r²SCAN predicts that a (110)-oriented surface of cubic titanium zinc nitride Ti3Zn2N (P4_132, cubic) has a WF of 3.97 eV.
G0W0@r2SCAN predicts that Pd3P2S8 (P-3m1) (start: r²SCAN, carriers: holes) has a hole mass m_h at the G_0W_0 level (min. over directions) of 2.11 m_e, an assured valence-band density of states effective mass in the G0W0 approximation of 3.06 m_e, a G0W0 Fermi surface complexity factor for holes of 1.3 and an assured Fermi surface complexity factor for holes from G0W0 of 1.3.
GGA-PBEsol gives Ti2W (P-3m1) a surface energy γ of the lowest-energy face in its most stable termination of 2.21 J/m^2 and a work function ϕ of the energetically favoured termination of the easiest-to-form crystal face of 4.36 eV.
r2SCAN+rVV10 gives Zr4Sb3 (I-43d) a density of 7.60 g/cm3, a signed distance to the hull of all other phases (positive above) of 44 meV atom⁻¹, an energy of cohesion of 5.43 eV atom⁻¹ and a N(E_F) of 0.71 per eV per atom.
r2SCAN+U gives Ti2VO4 (C2/m) a density of 4.47 g/cm3 and a signed distance to the hull of all other phases (positive above) of 37 meV atom⁻¹.
HSE06 predicts that trigonal BiAlTeO6 (P312, trigonal) has a computed energy gap of 3.99 eV.
r2SCAN+rVV10 predicts that hexagonal Ce-Ag-Sn compound Ce5AgSn3 (P6_3/mcm, hexagonal) has a density of 7.39 g/cm3, a signed distance to the hull of all other phases (positive above) of 16 meV atom⁻¹, an energy of cohesion of 4.57 eV atom⁻¹ and a N(E_F) of 0.82 per eV per atom.
r²SCAN predicts that Zr3FeN (Cmcm) has a density of 6.96 g/cm3, a signed distance to the hull of all other phases (positive above) of 47 meV atom⁻¹, an energy of cohesion of 6.15 eV atom⁻¹ and a N(E_F) of 0.68 per eV per atom.